DFT results

HSE06 predicts that the (100) facet of CdHg2SeTe2 (Imm2) (4.5 Å thick layer) has a calculated band-gap energy of 1.8 eV.
HSE06 predicts that titanium at the hafnium position (TiHf) in Hf2NbPd9 (P4/mmm) (on 1 of 4 sublattice sites) has a near-Fermi-level density of states (DOS, window half-width ≈ 0.4 eV) of 0.302 states/eV per atom, a spin polarisation in the vicinity of the Fermi level of 38.51 %, a total spin magnetic moment of the cell of 2.387 μB and a largest single-site spin moment (m_max) of 1.316 μB.
PBEsol predicts that Ba2Mg6Si3 (P-62m) has a formation energy from the elements of -0.3 eV per atom.
r²SCAN gives the (11-20) facet of AuIn4Sb (R-3m) (6.9 Å thick layer) a ⟨d_NN⟩ of 2.907 Å, a film thickness measured between the outermost atomic centers of 5.381 Å and a smallest interatomic separation of 2.792 Å.